cubic BaF₂ by r2SCAN => ν of the strongest IR band 185 cm⁻¹, band strength A of the most intense IR absorption 655 km/mol, total infrared absorption intensity 655 km/mol, max. polar LO freq. 340 cm⁻¹ [expt.: zone-centre LO phonon 330 cm⁻¹ (fluorite, 80 K)]
orthorhombic TaO₂ (Pbca, No. 61), conduction electrons by HSE06 with spin–orbit coupling => Seebeck coefficient (1e+18 cm⁻³ doping, 900 K) -209 μV/K, Seebeck coefficient (1e+19 cm⁻³ doping, 900 K) -240 μV/K, Seebeck coefficient (1e+20 cm⁻³ doping, 900 K) -186 μV/K, Seebeck coefficient (1e+21 cm⁻³ doping, 900 K) -60 μV/K
rhombohedral Gd₆WO₁₂ (R3̄, No. 148), at 600 kelvin by r2SCAN => median mean free path of heat-carrying phonons 18 nm, thermal-conductivity-weighted median phonon group velocity 2.7 km/s, median phonon lifetime (heat-carrying modes) 6.2 ps
orthorhombic Sr₂Si₅N₈ (Pmn2₁, No. 31) by r2SCAN => root mean square displacement (RMSD) of Sr along the crystallographic a axis at 298 K 0.091 Å, root-mean-square displacement of strontium atoms along b at 298 K 0.081 Å, square root of the c-axis mean-square displacement (MSD) of Sr at 298 K 0.088 Å, root mean square displacement (RMSD) of Si along the crystallographic a axis at 298 K 0.054 Å, root-mean-square displacement of silicon atoms along b at 298 K 0.057 Å, square root of the c-axis mean-square displacement (MSD) of Si at 298 K 0.054 Å
rhombohedral Cu₃NbTeSe₃ (R3m, No. 160) by r2SCAN => highest electromechanical coupling k² in the thickness-shear mode 1.0 %, maximum effective transverse piezoelectric stress constant of a clamped thin film 0.16 C/m², maximum thin-film energy harvesting figure of merit 0.38 GPa
monoclinic K₂Cu₃P₄O₁₂F₄ (P2₁/c, No. 14) by r2SCAN => root mean square displacement (RMSD) of F along the crystallographic a axis at 298 K 0.126 Å, root-mean-square displacement of fluorine atoms along b at 298 K 0.145 Å, square root of the c-axis mean-square displacement (MSD) of F at 298 K 0.114 Å
rhombohedral AgCSO₃F₃ (R3̄, No. 148) by r2SCAN+rVV10 and r2SCAN => ν of the strongest IR band 1189 cm⁻¹, band strength A of the most intense IR absorption 2272 km/mol, total infrared absorption intensity 3431 km/mol, max. polar LO freq. 1267 cm⁻¹
alpha-PbAlO(BO₃), at 300 kelvin by r2SCAN => third-order anharmonic force in classically sampled thermal configurations as a percent of the harmonic force 12, 4ph percentage of the scattering rate of heat-carrying modes 4, 100 × κC/(κP + κC) 9